First-principles data

Q: What does DFT (r2SCAN) give for TiCoPdGa (space group F-43m)?
A: The reflectance at 450 nm is 47 %, the reflectance at 550 nm is 50 %, the reflectance at 633 nm is 48 % and the reflectance at 650 nm is 47 %.

Task: estimate the DFT (r2SCAN) result for La3Pt4Ge4 (space group Immm).
Answer: reflectance at 450 nm 38 %, reflectance at 550 nm 37 %, reflectance at 633 nm 44 % and reflectance at 650 nm 45 %

Task: estimate the DFT (r2SCAN) result for YAuZn (space group Pnma).
Answer: reflectance at 450 nm 46 %, reflectance at 550 nm 54 %, reflectance at 633 nm 65 % and reflectance at 650 nm 65 %

Task: estimate the DFT (r2SCAN) result for PdPt6Sn (space group P4/mmm).
Answer: reflectance at 450 nm 59 %, reflectance at 550 nm 63 %, reflectance at 633 nm 64 % and reflectance at 650 nm 64 %

Task: estimate the DFT (r2SCAN) result for Y5ScRu6 (space group Immm).
Answer: reflectance at 450 nm 35 %, reflectance at 550 nm 43 %, reflectance at 633 nm 43 % and reflectance at 650 nm 43 %

Task: estimate the DFT (r2SCAN) result for magnesium silicide (Mg2Si) (space group P4/nmm).
Answer: reflectance at 450 nm 59 %, reflectance at 550 nm 58 %, reflectance at 633 nm 52 % and reflectance at 650 nm 51 %

Q: What does DFT (r2SCAN) give for Sc3Rh3Ge2As (space group P-62m)?
A: The reflectance at 450 nm is 47 %, the reflectance at 550 nm is 41 %, the reflectance at 633 nm is 45 % and the reflectance at 650 nm is 46 %.

Task: estimate the DFT (r2SCAN) result for Y2RhAuIn4 (space group Amm2).
Answer: reflectance at 450 nm 51 %, reflectance at 550 nm 51 %, reflectance at 633 nm 56 % and reflectance at 650 nm 57 %